First-principles data

| formula | space group | case | functional | remark | A$_{iso}$(²⁹Si) [MHz] | ²⁹Si anisotropic hyperfine parameter b (with A∥ = a + 2b) [MHz] |
|---|---|---|---|---|---|---|
| diamond cubic Si | Fd-3m, No. 227 | $\mathrm{Te_{Si}}$-$\mathrm{Sb_{Si}}$ complex, charge 0, spin 1/2, about C3v symmetry, nucleus: Si with 4 Si at 2.35 to 2.36 Å, 3.87 Å from the atom with the most spin, mean of 3 alike | PBEsol on HSE06 geometries | the cell is far too small for this state; the isotropic part lacks core polarization | -5.98 | -0.65 |
| 4H-SiC | P63mc | Ga on Si's site next to Mg on Si's site, 4H polytype, charge -1, spin 1, on the hexagonal site of Si and the quasi-cubic site of Si, about C1 symmetry, nucleus: Si with 4 C at 1.81 to 1.89 Å, 1.81 Å from the atom with the most spin | PBEsol on HSE06 geometries | the ground state is unsure; the isotropic part lacks core polarization | 10.7 | -0.47 |